Computed values

## B2 AuZn (Pm-3m)
r2SCAN results
calculated density: 13.95 g/cm3
energy relative to the most stable decomposition products: 9 meV per atom
cohesive energy (E_coh): 2.64 eV per atom
density of states at the Fermi level: 0.23 per eV per atom